Simulation summary

With PBEsol, we obtain for MgGa2Se4 (P-42m) (on the lattice of MgIn2Se4) a conduction-band effective mass of 0.13 m0.

With r²SCAN, we obtain for alpha-SrSiO3 (C2/c) a conduction-band effective mass of 0.47 m0.

With r²SCAN, we obtain for GaKBr6 (P1) (-2% uniaxial deformation along [001]) (remark: doubtful: the k-points may have missed a band edge, or a crossing of bands) a conduction-band effective mass of 2.30 m0.

With r²SCAN, we obtain for CuLuO2 (R-3m) a conduction-band effective mass of 0.68 m0.